compound  space group  case  functional  remark  top optical phonon [cm⁻¹]
titanium monosilicide (TiSi)  Cmmm, #65  -2.4% strain along the [001] axis, no transverse cell relaxation  PBE  without LO-TO splitting  378